DFT results

HfO4ScTi2 [P2/m] by PBEsol+DMFT -> maximum long-time d-shell magnetic moment in the paramagnetic phase 0.632 Bohr magnetons, maximum instantaneous local moment of a d shell 1.654 Bohr magnetons, m*/m_band 1.535
MnPSe [Pmn21] by PBEsol+DMFT -> maximum long-time d-shell magnetic moment in the paramagnetic phase 0.473 Bohr magnetons, maximum instantaneous local moment of a d shell 1.883 Bohr magnetons